Compound; Space group; System; Theory; Remark; Electron affinity [eV]; experiment
GaAlNAs; P3m1; (112̄0) surface plane, 7.2 Å film; PBE; -; 4.53; -
NiPO3; C2/m; sheet, 2 layers; PBE+U; not the ground state; 5.19; -
AgAlCl₄; C2/m; nanosheet, 1 layer; PBE+D3; -; 2.90; -
Sn2S3Se; Cm; sheet, 2 layers; HSE06; -; 5.05; -
Sb₂SeSTe; P2/m; nanosheet, 2 layers; LDA; -; 4.84; -
BaPbSn2F8; -; sheet; MS2; -; 1.82; -
Sn₄Se₃S₅; -; nanosheet; LDA; doubtful; 5.46; -
beta-Si₃N₄; -; (0001) surface plane, 5.8 Å film; PBE+D3(BJ); -; 3.83; Si3N4 (amorphous): electron affinity = 2 eV